Calculated properties

| Crystal | Space group | Case | Functional | Result |
|---|---|---|---|---|
| CoPt2Al | I4/mmm | Ge substituting for Al, 1 in 8 | r²SCAN | density of states N(E) averaged over approximately E_F ± 0.4 eV 0.282 states/eV per atom; spin polarization around the Fermi energy -18.67 %; total magnetic moment per cell 17.5 μ_B; largest single-site spin moment (m_max) 2.025 μ_B |
| CaMgIn | I4/mmm | neutral In vacancy, 30-atom cell | HISS | density of states N(E) averaged over approximately E_F ± 0.4 eV 0.480 states/eV per atom |
| rock salt HfC | - | Pt_Hf, 1 in 16 | optPBE-vdW | density of states N(E) averaged over approximately E_F ± 0.4 eV 0.145 states/eV per atom |
| Co2NiAgAl4 | Cmmm | neutral Al-on-Ni antisite, 32-atom cell | HSE06 | density of states N(E) averaged over approximately E_F ± 0.4 eV 0.309 states/eV per atom |
| hexagonal RuB | P-6m2 | W_Ru, 1 in 18 | MS-PBEl | density of states N(E) averaged over approximately E_F ± 0.4 eV 0.318 states/eV per atom |
| hexagonal Zr2NiZn3 | P6_3/mmc | - | HISS | density of states N(E) averaged over approximately E_F ± 0.4 eV 0.502 states/eV per atom |
| In2PSb | P3m1 | Ge substituting for P, 1 in 9 | PBEsol | density of states N(E) averaged over approximately E_F ± 0.4 eV 0.141 states/eV per atom |
| cubic TbAl2 | Fd-3m | - | mBEEF | density of states N(E) averaged over approximately E_F ± 0.4 eV 1.656 states/eV per atom; spin polarization around the Fermi energy -73.29 %; largest single-site spin moment (m_max) 5.895 μ_B |